We ran OFR2 on a neutral Ag-on-Al antisite (site 4 of 4) in AgCuAl4 [P3m1] (24-atom cell) and found that its DOS near EF (about ±0.4 eV) is 0.324 states/eV per atom.

We ran r2SCAN on a vanadium-on-hafnium substitution in HfScN2 [No. 123] (site fraction 1/8) (remark: doubtful) and found that its DOS near EF (about ±0.4 eV) is 0.195 states/eV per atom, its cell spin magnetic moment is 2.541 μB and its max. atomic spin moment ms is 1.956 μB.